Task: estimate the r²SCAN result for KSrBi (F-43m).
Answer: crystallographic density D_x 4.144 g/cm³, mean nearest-neighbor separation 3.522 Å, cell parameter a 8.134 Å and average nearest-neighbor distance at the 8-coordinate Bi site 3.522 Å

Q: What does r2SCAN+D3(BJ) give for HfSnSe4 (P-3m1) (superlattice with a 1 + 1 repeat)?
A: The crystallographic density D_x is 6.575 g/cm³, the mean nearest-neighbor separation is 2.688 Å, the cell parameter a is 3.788 Å, the lattice parameter c is 12.46 Å, the average distance from Sn to its 6 nearest neighbors is 2.701 Å and the average distance from Hf to its 6 nearest neighbors is 2.676 Å.